At the r2SCAN+rVV10 level, monoclinic C18H16 (P2_1/c) shows a mean Bader charge on carbon atoms of -0.05 e and a mean Bader charge on hydrogen atoms of 0.05 e.